Calculated properties

C$_{18}$H$_{16}$Cl$_{2}$N$_{4}$O$_{2}$Te$_{2}$ [P-1, No. 2] by r²SCAN+rVV10 => electron effective mass m* 1.67 m₀
kyanite (Al$_{2}$O$_{5}$Si) [P-1, No. 2], -2.4% strain applied along the [100] axis by DFT-PBEsol => electron effective mass m* 0.41 m₀
ScNbO4 [Cmmm] by DFT (LDA) => electron effective mass m* 0.83 m₀
LuAP [R3m, No. 160] by DFT (LDA) => electron effective mass m* 1.29 m₀
Ga$_{5}$In$_{2}$P$_{7}$ [R3m, No. 160] by DFT-PBEsol => electron effective mass m* 0.16 m₀
Al$_{4}$As$_{4}$SZn [R3m, No. 160] by DFT-r2SCAN => electron effective mass m* 0.34 m₀
LaLuGeN2O2 [P3m1] by MS-PBEl => electron effective mass m* 0.54 m₀
C$_{22}$H$_{10}$Cl$_{4}$N$_{2}$ [P-1, No. 2], at 3 GPa by r²SCAN+D3(BJ) => electron effective mass m* 1.31 m₀
MgCd4S4Te [I-4m2] by TASK => electron effective mass m* 0.23 m₀
SrGeF6 [R-3] by DFT (LDA) (remark: doubtful: it relaxed to a cell whose proportions differ from the given one's by over 8%) => electron effective mass m* 0.65 m₀
HLaS [P-6m2, No. 187] by DFT-r2SCAN => electron effective mass m* 0.41 m₀
HfZr2S4Se2 [P-3m1] by rev-vdW-DF2 => electron effective mass m* 0.52 m₀
FPS$_{3}$ [Pc, No. 7], +3.6% (100) biaxial strain, out-of-plane dimension fixed by DFT (LDA) => electron effective mass m* 1.93 m₀
face-centered cubic argon, at 4 GPa by r²SCAN+D3(BJ) => electron effective mass m* 0.48 m₀; vs expt.: Ar (solid, Fm-3m) at ambient pressure: electron mass 0.45 m_e (from Wannier series of CH3I impurity, impurity exciton spectra)
HfO$_{8}$Sn$_{3}$ [C222, No. 21] by DFT-PBEsol => electron effective mass m* 0.32 m₀
Al$_{6}$As$_{3}$GaP$_{4}$ [R3m, No. 160], biaxial ε$_{∥}$ = -0.8%, (0001) plane by DFT-PBEsol => electron effective mass m* 0.33 m₀
Ag$_{2}$CaSe$_{4}$Sn [I-42m, No. 121] by mBJ => electron effective mass m* 0.33 m₀
Mg$_{2}$O$_{8}$Sb$_{2}$Sr [R-3, No. 148], biaxial ε$_{∥}$ = +2.25%, (0001) plane by DFT-HSE06 => electron effective mass m* 0.38 m₀
barium hexafluorosilicate [R-3, No. 148] by DFT-HSE06 => electron effective mass m* 0.53 m₀
BeLi$_{2}$Se$_{4}$Sn [I-4, No. 82] by SG4 => electron effective mass m* 0.29 m₀
GeO$_{5}$TiZn [C2/c, No. 15] by DFT-r2SCAN (remark: doubtful) => electron effective mass m* 1.87 m₀
Cl$_{2}$ILi [P6$_{3}$/mmc, No. 194] by DFT (LDA) (remark: doubtful: the gap is so narrow that the bands may be inverted) => electron effective mass m* 0.48 m₀
AsK$_{3}$P$_{2}$ [C2/c, No. 15], -0.8% strain applied along the [100] axis by DFT-HSE06 => electron effective mass m* 1.20 m₀
AlAs$_{4}$B$_{2}$In [I-42m, No. 121] by LAK (remark: doubtful) => electron effective mass m* 0.23 m₀